monoclinic HfTeSe (space group P21/m) / r²SCAN+D4 / net magnetic moment 0.00 μB per atom
hexagonal Ca3GaN3 (space group P63/m) / r²SCAN+rVV10 / net magnetic moment 0.00 μB per atom
tetragonal TaNi6Ga (space group P4/mmm) / PBEsol / net magnetic moment 0.00 μB per atom
NaScTiO4 (space group Pmc21) / r²SCAN / net magnetic moment 0.00 μB per atom